Computed values

Formula & Space group & System & Functional & Remark & Result \\
\hline
BaLaTi$_2$N$_5$ & P4/mmm & +1.5% uniaxial strain along [001] & r²SCAN & - & reflectance at 589 nm 21.28 %; refractive index at 589 nm 2.540; extinction coefficient at 589 nm 0.612; refractive index at 193 nm 1.949; extinction coefficient at 193 nm 1.267 \\
PbGe$_2$SSe$_2$ & Imm2 & at 6 GPa & GGA-PBEsol & - & reflectance at 589 nm 65.06 %; extinction coefficient at 589 nm 4.544; refractive index at 193 nm 1.132; extinction coefficient at 193 nm 1.802 \\
WNi$_3$ & P6$_3$/mmc & +1.2% biaxial strain in the (11-20) plane & r²SCAN & - & reflectance at 589 nm 65.09 %; refractive index at 589 nm 5.079; extinction coefficient at 589 nm 4.609; refractive index at 193 nm 1.133; extinction coefficient at 193 nm 2.241 \\
MgTaRh$_2$ & P4/mmm & - & r²SCAN & doubtful: it relaxed to a cell whose proportions differ from the given one's by over 8% & reflectance at 589 nm 44.15 %; refractive index at 589 nm 3.194; extinction coefficient at 589 nm 2.299; refractive index at 193 nm 1.466; extinction coefficient at 193 nm 2.532 \\